Simulation summary

r2SCAN + SOC gives cubic Sr2Rh (Fm-3m) (r2SCAN-optimized geometry) (remark: the lattice has imaginary phonons at 295 K in one or more functionals) a resistivity–mean free path product, constant-λ approximation of 16.8 ×10⁻¹⁶ Ω m².